formula; space group; system; functional; remark; result
a 2-atom Sb cluster on monolayer MoS2; -; unreacted with the surface; HSE06+D3(BJ)//r2SCAN+rVV10; the same calculation in r2SCAN+rVV10 missed its lab check; energy of the heaped or upright form less the flat-lying form 0.15 eV
c-Si; -; defect pair of a substitutional Zn impurity and a substitutional Zn impurity, charge 0, spin 1, about D3d symmetry, nucleus: Si with 4 Si at 2.34 to 2.36 Å, 2.34 Å from the atom with the most spin, mean of 12 alike; PBEsol on HSE06 geometries; "the ground state is unsure; probably depends on the cell's size; the isotropic part lacks core polarization"; "²⁹Si Fermi contact term 0.45 MHz; anisotropic HF interaction constant b for ²⁹Si (defined by A∥ = a + 2b) -0.93 MHz"
bare Ru(0001); -; "C atom (bonded to 3 H and N; C-N 1.44 Å; one of 4 alike) of intact adsorbed Sn(NMe2)4, coverage 0.99 per nm²"; r2SCAN+rVV10; "partly dissociated, with a bond stretched by over 18%; at best metastable, as a reacted form is lower"; "shortest C-H bond distance 1.09 Å; maximum C–H bond length 1.11 Å; height above the topmost non-hydrogen atom of the adsorbate-free surface 3.5 Å"
ordered Hf0.5Zr0.5O2; P21, monoclinic; Cu substituting for Hf, alloy with an ordered atomic arrangement; HSE06; "a further charge may be stable; this method missed its lab check"; lowest stable net charge -3 e
dissociation of adsorbed MoOCl into adsorbed MoCl and O on Mo/N-terminated β-Mo2N(001); -; -; optB88-vdW//rev-vdW-DF2; this method puts whole depositions too far uphill; surface reaction energy ΔE, each adsorbate in its own cell 1.24 eV
S-for-Ni substitution at the Σ5 (310)[001] STGB of fluorite NiSi2; -; Ni substitutional site, 0.3 Å off the boundary plane, 1 solute/0.92 nm²; r2SCAN; "not checked against measurements; the solute relaxes over 1 Å off that site"; impurity segregation energy with respect to a substitutional lattice site in bulk NiSi2 (negative if bound) -1.78 eV
surface-fluorinated (-111)-oriented monoclinic HfO2 (fluorine areal density 18.3 nm⁻²); -; "surface Hf atom (bonded to 4 F and 4 O; 2.3 Å below the adsorbate-free surface's top heavy atom) beside intact adsorbed EtOH, surface coverage 0.76 nm⁻²"; r2SCAN ΔSCF on r2SCAN+rVV10 geometries; "its lab check passed, but had no case like this; the surface is metastable, as it has a lower form; a bond of the surface opens; less sure for a transition metal in a compound"; "Hf 4f7/2 BE shift from the substrate signal 1.05 eV; initial-state Hf 4f7/2 chemical shift referenced to the substrate signal 0.75 eV; relaxation contribution to the Hf 4f7/2 chemical shift with respect to the substrate peak 0.30 eV"
gas-phase reaction Nb(NtBu)Et3 → Nb(NtBu)HEt2 + C2H4; -; -; ωB97M-V//PBE0-D3(BJ); not checked against measurements; "reaction enthalpy at 298 K 111.7 kJ mol⁻¹; ΔG (298 K, 1 bar) 73 kJ mol⁻¹; ΔG (500 K, 1 bar) 44 kJ mol⁻¹; ΔG (700 K, 1 bar) 14 kJ mol⁻¹"